First-principles data

[r2SCAN with HSE06 band edges] Nb2AlC on Si(001) (remark: this method failed its lab check): n-type SBH = 0.38 eV, p-type SBH = 0.74 eV